DFT results

| formula | space group | system | experiment | functional | remark | result |
|---|---|---|---|---|---|---|
| HfFe | Cmcm, No. 63 | - | - | r2SCAN | - | ΔH_f 0.01 eV per atom |
| Sc2WN4 | Imma, No. 74 | - | - | r²SCAN+rVV10 | - | ΔH_f -1.48 eV per atom |
| BaBe2P2 | I4/mmm, No. 139 | - | - | r2SCAN | - | G 50 GPa; tensile modulus 122 GPa |
| Y2CrO6 | C2/c | - | - | r2SCAN | - | mass density 4.90 g/cm^3; atomization energy per atom 6.20 eV per atom |
| Al6WO12 | P-1, No. 2 | (01-1) facet | - | r2SCAN | - | surface energy 0.80 J m⁻² |
| InGaSb4 | R3m, No. 160 | - | - | r²SCAN+rVV10 | - | average volume per atom 31.2 A^3/atom |
| GeIr2O7 | P2/m, No. 10 | - | - | r²SCAN+rVV10 | - | ΔH_f -1.01 eV per atom |
| LiHo3S4 | Pm-3m, No. 221 | - | - | r2SCAN | 4f levels left out | calculated band gap 0.00 eV |
| Mg2Ni2H | Cmce, No. 64 | - | - | r2SCAN | - | ΔH_f -0.13 eV per atom |
| NaHgAs | P-62m, No. 189 | (10-11) facet | - | r²SCAN+rVV10 | - | surface energy 0.45 J m⁻² |
| La3ScS6 | Pnnm, No. 58 | spin polarization neglected | - | r²SCAN+rVV10 | - | calculated band gap 0.81 eV |
| LaBiO2 | P21/m, No. 11 | - | - | r²SCAN+rVV10 | - | ΔH_f -2.54 eV per atom |
| CdBeO2 | P4/nmm, No. 129 | - | - | r2SCAN | - | ΔH_f -1.83 eV per atom |
| rock-salt HfC | - | compare: elements | formation enthalpy -208 kJ/mol (fcc metal sublattice, 298 K) | RPBE | - | GGA-RPBE atomic volume 12.80 A^3/atom; formation energy computed using the RPBE functional -0.874 eV per atom |
| HfVO4 | I41/a, No. 88 | - | - | r2SCAN | - | average volume per atom 10.5 A^3/atom |
| monoclinic N2O4 | - | (20-1) facet | - | r²SCAN+rVV10 | - | surface energy 0.15 J m⁻² |
| MnTh2N4 | I4/mmm | - | - | r2SCAN | - | bulk modulus B 227 GPa |
| Be5CN2 | R-3m, No. 166 | - | - | r2SCAN | - | mass density 2.72 g/cm^3; atomization energy per atom 5.20 eV per atom |
| V3FeNi2Si3 | Amm2 | (102) surface | - | r2SCAN | - | surface energy 2.30 J m⁻² |
| Te2S5 | P42/nmc, No. 137 | - | - | r²SCAN+rVV10 | - | mass density 4.27 g/cm^3; E_hull (compound itself excluded from the hull) 328 meV/atom; atomization energy per atom 2.58 eV per atom; N(E_F) 0.32 per eV per atom |
| InThMo2N5 | P3, No. 143 | - | - | r2SCAN | - | ΔH_f -0.73 eV per atom |
| Ca3GeS | Cmcm, No. 63 | - | - | r²SCAN+rVV10 | - | G 24 GPa; tensile modulus 62 GPa |
| LiSc2S3 | P-3m1 | - | - | r2SCAN | - | magnetic moment per atom 0.00 μB/atom |
| Cu2NiWO5 | C2, No. 5 | - | - | r²SCAN+U | - | calculated band gap 1.22 eV |